[r2SCAN with spin-orbit coupling] BiInF8 (P-1): Rashba character of the spin texture around the conduction band minimum in r²SCAN = 0.00 %, r2SCAN VBM valley splitting = 0.000 meV
[r2SCAN with spin-orbit coupling] BiSc2SbO8 (Imm2): Rashba character of the spin texture around the conduction band minimum in r²SCAN = 85 %, single-axis share of the spin texture at the conduction band minimum in r²SCAN = 86 %, r2SCAN overall share of conduction-band-edge spins along a single axis = 86 %, r2SCAN VBM valley splitting = 0.000 meV
[r2SCAN with spin-orbit coupling] Sc24GeTe11S24 (Pmmm): Rashba character of the spin texture around the conduction band minimum in r²SCAN = 0.00 %, r2SCAN VBM valley splitting = 0.000 meV